| formula | case | method | remark | result |
|---|---|---|---|---|
| F-terminated Si(100)-(2×1) (one F per dimer atom) | etch step F2(g) → F (on a further Si and a further Si) + F (on a further Si), with the surface's Si-Si parted (the first reaction of F2 near the Si-O back bond of (*O)2(*SiF)SiF; O inserted in two of its back bonds), 1.18 nm² surface cell | r2SCAN+rVV10 | this method missed its lab check on barriers; another bond may react more easily; the saddle may be that of another motion | reaction barrier measured from the adsorbed initial state 0.03 eV; transition-state energy minus the sum of the isolated reactant energies -0.15 eV; reverse activation energy 5.87 eV; overall activation energy (maximum energy increase from any state to any subsequent state) 0.03 eV |
| methylated amorphous SiO2 (a model of SiOCH), with 2.8 Si-CH3 and 1.4 OH per nm² | reaction tBuCOOH → O2CtBu* + H* (by O-H scission, opening one of the surface's Si-O bonds; tBuCOOH = pivalic acid), 1.45 nm² cell | ωB97M-V//r2SCAN+rVV10 | r2SCAN+rVV10 missed its lab check on barriers; one patch of a glass that a learned potential made; the slab may have a lower form | energy barrier with respect to the adsorbed state 1.18 eV; transition-state level, with the zero of energy at the separated reactants 0.26 eV |